Formula & Space group & Theory & Modulus of the strontium nuclear quadrupole coupling e²Qq/h [MHz] & Highest NQR transition frequency for Sr [MHz] \\
\hline
monoclinic SrLiC$_3$O$_3$N$_3$ & C2/c & r2SCAN meta-GGA & 37.8 & 5.93 \\